Computed values

At the DFT-PBEsol level, ordered HfPtZn0.25Hg0.75 (space group P-1, #2) (remark: doubtful: the cell and its end members may not have kept one structure) shows a mixing enthalpy with respect to Cmcm HfPtZn and Cmcm HfPtHg of 5.153 meV/atom.

According to DFT-HSE06, ScPt2Ni (space group P4/mmm, #123) has a net magnetic moment μ of 0.20 Bohr magnetons per atom.